LAK run on fcc Ca (remark: not checked against measurements) finished: ρ₀λ product (constant mean free path approximation) = 14.1 ×10⁻¹⁶ Ω m²